Calculated properties

HSE06 run on (001)-oriented TaRh surface [P2/m, monoclinic], 4.5 Å slab finished: work function Φ = 4.59 eV
PBEsol run on Hf4Se, (100)-cut slab, thickness ~8 Å, Ti replacing the outermost Hf atoms finished: work function Φ = 3.42 eV
LDA run on (110)-oriented VWGe4 surface [C2/m, monoclinic], 12.2 Å slab finished: work function Φ = 5.05 eV
PBEsol+D3(BJ) run on HgBi2 [P-3m1], (10-11) surface, 9.4 Å film finished: work function Φ = 4.09 eV
PBEsol run on (100)-oriented AuSn5P4 surface [I4/mmm, tetragonal], 5.9 Å slab (remark: doubtful: the k-mesh, or the interpolation on it, may be too coarse) finished: work function Φ = 4.62 eV
r2SCAN run on (101)-oriented Ti4WGe3 surface [I4/mcm, tetragonal], 11.3 Å slab finished: work function Φ = 3.94 eV
r2SCAN run on (100)-oriented Au4Cu4In surface [I4/m, tetragonal], 4.0 Å slab (remark: doubtful) finished: work function Φ = 4.90 eV
r2SCAN run on (001)-oriented LaSn surface [Cmcm, orthorhombic], 13.2 Å slab finished: work function Φ = 3.08 eV
r2SCAN run on (110)-oriented quaternary Heusler MnRhCoSn surface, 8.6 Å slab finished: work function Φ = 4.58 eV
PBEsol run on Sc4Pd2AuIn [R-3m], (11-20) surface, 9.5 Å film finished: work function Φ = 3.67 eV
v2-sregTM run on IrPt8 [I4/mmm], (110) surface, 11.7 Å film finished: work function Φ = 5.67 eV
HSE06 run on Sc2NiGa, (110)-cut slab, approximately 9 Å thick, indexed in the ordered unit cell, with Co on the outermost Ni sites finished: work function Φ = 3.72 eV